{"formula": "D03 Mg3Nd", "xc": "PBE", "remark": "4f moments left out", "magnetic moment per atom [μ_B/atom]": 0.00}
{"formula": "layered antiperovskite Li7O2Br3", "xc": "HSE06", "calculated band gap [eV]": 5.93}